First-principles data

Formula  Space group  System  Theory  Remark  top zone-centre optical mode [cm^-1]
monoclinic InAg₆  C2/m, monoclinic  cell parameters taken from Ag₆Al  PBEsol  without LO-TO splitting  179